DFT-r2SCAN run on W4Re2C5 [R3m] finished: rms Fermi velocity = 4.29 10⁵ m/s, intraband plasma frequency for a-axis polarisation = 3.59 eV, ħω_p,b = 3.59 eV, ħω_p,c = 3.18 eV
HSE06 with spin-orbit coupling where it matters, averaged at 300 K, over all directions run on HgVO3 [P-1], carriers: holes finished: average hole effective mass (HSE06) = 0.88 m₀
r²SCAN+rVV10 run on U2Mo [P6/mmm] finished: bulk elastic modulus = 192 GPa
DFT-HSE06 run on RbPbAt3 [R3c] finished: theoretical VBM–CBM gap = 2.05 eV
DFT-r2SCAN run on 10H-SiC [P3m1], (10-10) facet (remark: may be polar) finished: E_surf = 3.47 J m⁻²; vs observed: SiC (hexagonal, P63mc): mean surface energy = 3 J/m²
r²SCANh run on PrNdW2N6 [P21/m] (remark: 4f moments left out) finished: net magnetic moment μ = 0.00 Bohr magnetons per atom
DFT-HSE06 run on Y5Bi2O6F9 [Cmc21] finished: phonon mean-free-path at a normalised accumulated thermal conductivity of 0.5 at room temperature (Peierls–Boltzmann equation, HSE06) = 1.4 nm, HSE06-BTE average κ_lat at room temperature with no isotope scattering = 1.29 W m⁻¹ K⁻¹, Γ_4ph/Γ_total of heat-carrying modes (300 K, BTE, HSE06) = 15.0 %
DFT-r2SCAN run on SrAcGaTiO6 [P42/mmc], (210) facet finished: E_surf = 1.44 J m⁻²
a learned potential, Reuss's bound at 300 K, on a structure that the potential relaxed and DFT didn't run on Cu2O [C2/m] finished: KR (300 K, MLIP) = 89.8 GPa; vs observed: Cu2O (Cu2O type, Pn-3m): bulk modulus = 111.96 GPa (adiabatic, Hill average from single-crystal elastic constants, ultrasonic pulse)
DFT-r2SCAN run on AlSb [F-43m] finished: bulk elastic modulus = 56 GPa; vs observed: bulk modulus = 58 GPa (zincblende)
DFT-r2SCAN run on Ca4Mn4Sn3Sb [P4mm] finished: theoretical VBM–CBM gap = 0.00 eV
DFT-HSE06 run on Cs2RbH3 [P-3m1] finished: theoretical VBM–CBM gap = 3.38 eV